Calculated properties

low quartz (SiO2), complex formed by a sulfur-on-oxygen substitution and a hafnium-on-silicon substitution, charge +1, spin 1/2, about C1 symmetry, nucleus: O with 2 Si at 1.60 to 1.62 Å, 3.05 Å from the atom with the most spin, the higher in isotropic coupling's size of 2 such
functional: r2SCAN on HSE06 geometries
remark: in a test radical the isotropic part was over 25% off the all-electron value
isotropic hyperfine interaction with the oxygen-17 nucleus: -2.94 MHz
¹⁷O anisotropic hfi parameter (A∥ − a)/2: -2.76 MHz

ferroelectric orthorhombic HfO2, lanthanum-on-hafnium substitution, charge +2, spin 3/2, about C1 symmetry, nucleus: O with 2 Hf at 2.01 to 2.12 Å, 1 O at 2.29 Å and 1 La at 2.48 Å, 2.29 Å from the atom with the most spin
functional: PBEsol on HSE06 geometries
remark: a lower, rearranged state exists; the ground state is unsure; the defect's images may have set the spin's place; the electron may be partly the host's own
isotropic hyperfine interaction with the oxygen-17 nucleus: -9.47 MHz
¹⁷O anisotropic hfi parameter (A∥ − a)/2: -17.5 MHz
¹⁷O NQCC: -5.13 MHz
Voronoi atomic spin population ρ: 0.347 electrons

monoclinic ZrO2 (space group #14), complex formed by a nitrogen-on-oxygen substitution and a germanium-on-zirconium substitution, charge 0, spin 1/2, on the O site with 3 Zr at a mean 2.09 Å, about C1 symmetry, nucleus: O with 1 Ge at 1.86 Å and 2 Zr at 2.07 to 2.18 Å, 2.73 Å from the atom with the most spin
functional: PBEsol on HSE06 geometries
remark: this charge is never the stable one
isotropic hyperfine interaction with the oxygen-17 nucleus: -4.86 MHz
¹⁷O anisotropic hfi parameter (A∥ − a)/2: -4.26 MHz
¹⁷O NQCC: -3.66 MHz
Voronoi atomic spin population ρ: 0.024 electrons

HfZrO4 (space group Pc), La on Zr's site next to W on Hf's site, polar orthorhombic phase, Hf and Zr in alternate (001) planes, charge 0, spin 1/2, about C1 symmetry, nucleus: O with 1 W at 1.98 Å, 2 Zr at 2.15 to 2.27 Å and 1 Hf at 2.38 Å, 1.98 Å from the atom with the most spin
functional: r2SCAN on HSE06 geometries
remark: in a test radical the isotropic part was over 25% off the all-electron value
isotropic hyperfine interaction with the oxygen-17 nucleus: -1.61 MHz
¹⁷O anisotropic hfi parameter (A∥ − a)/2: -4.41 MHz

theta-Al2O3 (space group #12), complex formed by an aluminum monovacancy and a hafnium-on-aluminum substitution, charge +1, spin 3/2, on the Al site with 4 O at a mean 1.77 Å and the Al site with 4 O at a mean 1.77 Å, about Cs symmetry, nucleus: O with 1 Al at 1.81 Å and 1 Hf at 1.98 Å, 2.92 Å from the atom with the most spin
functional: PBEsol on HSE06 geometries
remark: the ground state is unsure
isotropic hyperfine interaction with the oxygen-17 nucleus: -13.9 MHz
¹⁷O anisotropic hfi parameter (A∥ − a)/2: -28.4 MHz
¹⁷O NQCC: -9.89 MHz
Voronoi atomic spin population ρ: 0.575 electrons